DFT results

Calculations on aqueous [Pd(C2O4)(OH)(H2O)]⁻ (square planar, singlet, ligand bound by 2 carboxyl O; ligand, in any protonation state: oxalate) with B3LYP-D4/C-PCM with no outer waters yield a shortest Pd–O bond distance to the ligand's carboxyl O of 2.010 Å, a maximum bond length d(Pd–O) to the ligand's carboxyl oxygen of 2.048 Å, a Pd–O(hydroxide) bond distance of 1.982 Å and a Pd–O(water) bond distance of 2.094 Å.